Simulation summary

- Ba2Ga4Se3STe4 in Pm, #6: PBEsol+D3(BJ) hole conductivity effective mass (directional harmonic mean) 0.638 m0
- OsAsSb in Pmn21, #31: DFT (PBEsol) hole conductivity effective mass (directional harmonic mean) 0.682 m0, shear modulus (VRH average) 107.3 GPa, Hill-averaged Young's modulus 263.8 GPa, ν_VRH 0.230, v_L (polycrystal) 5.211 km s⁻¹
- BaSrMgB2O6 in Cm, #8: r2SCAN+D3(BJ) hole conductivity effective mass (directional harmonic mean) 1.381 m0
- Ga2AlAs2P in Cm, #8: r2SCAN+D3(BJ) hole conductivity effective mass (directional harmonic mean) 0.261 m0
- AuCd2InS4 in I-42m, #121: DFT (r2SCAN) hole conductivity effective mass (directional harmonic mean) 0.256 m0
- Na2HgBr2Cl2 in Cmmm: BEEF-vdW (remark: doubtful) hole conductivity effective mass (directional harmonic mean) 1.192 m0
- NaTlO2 in R3m, #160: DFT (PBEsol) hole conductivity effective mass (directional harmonic mean) 1.195 m0, elastic stiffness c11 158.7 GPa, elastic stiffness c12 67.80 GPa, elastic stiffness c13 30.29 GPa, elastic stiffness c33 153.3 GPa
- GaAl2B2N5 in Imm2, #44: DFT (r2SCAN) (remark: doubtful) hole conductivity effective mass (directional harmonic mean) 0.685 m0
- Na6OPo2 in P-3m1, #164: DFT (r2SCAN) hole conductivity effective mass (directional harmonic mean) 0.930 m0
- Cu2Ga2Se3S in C2, #5: r2SCAN+D3(BJ)-ATM hole conductivity effective mass (directional harmonic mean) 0.288 m0, enthalpy of mixing ΔH_mix from the I-42d end members CuGaSe2 and CuGaS2 3.794 meV atom⁻¹
- Na3Li5S4 in Pm, #6: r2SCAN+D3(BJ)-ATM (remark: doubtful) hole conductivity effective mass (directional harmonic mean) 1.165 m0
- Cd2HgMgS4 in Pmm2, #25: DFT (PBEsol) (remark: doubtful) hole conductivity effective mass (directional harmonic mean) 0.318 m0
- Pb3Zn2S5 in R-3m: rMS-RPBEl hole conductivity effective mass (directional harmonic mean) 0.264 m0
- SrZn2P2 in P-3m1, at 12 GPa: DFT (r2SCAN) hole conductivity effective mass (directional harmonic mean) 0.232 m0
- In5ScN6 in P31m, #157: DFT (PBEsol) (remark: doubtful) hole conductivity effective mass (directional harmonic mean) 0.358 m0
- CaTlO6Cl in P312, #149: GAM (remark: doubtful) hole conductivity effective mass (directional harmonic mean) 6.209 m0
- Zn2Ge2P3Bi in C2: DFT (LDA) hole conductivity effective mass (directional harmonic mean) 0.267 m0
- Ag2NaInBr4 in P2/m, #10: DFT (r2SCAN) (remark: doubtful) hole conductivity effective mass (directional harmonic mean) 0.514 m0
- HfZrSnS6 in Cm, #8: rVV10 hole conductivity effective mass (directional harmonic mean) 0.649 m0, shear modulus (VRH average) 20.90 GPa, Hill-averaged Young's modulus 52.65 GPa, maximum phonon frequency at Γ (simulation cell) 318.8 cm-1, enthalpy of mixing ΔH_mix from the C2/m end members Zr2SnS6 and Hf2SnS6 0.157 meV atom⁻¹, ν_VRH 0.259
- RbKZn2P2 in P-3m1, #164: TASK hole conductivity effective mass (directional harmonic mean) 0.258 m0
- YCuSeTe in R-3m, #166: DFT (PBEsol) hole conductivity effective mass (directional harmonic mean) 0.269 m0
- LiScSn2O6 in R3, #146: DFT (PBEsol) (remark: doubtful) hole conductivity effective mass (directional harmonic mean) 3.527 m0
- Rb2GeClBr3 in Immm, #71: DFT (PBEsol) hole conductivity effective mass (directional harmonic mean) 0.148 m0, shear modulus (VRH average) 8.44 GPa, Hill-averaged Young's modulus 22.08 GPa, ν_VRH 0.308, v_L (polycrystal) 2.899 km s⁻¹
- SrCd2C3N6 in C2/m: TPSS hole conductivity effective mass (directional harmonic mean) 1.248 m0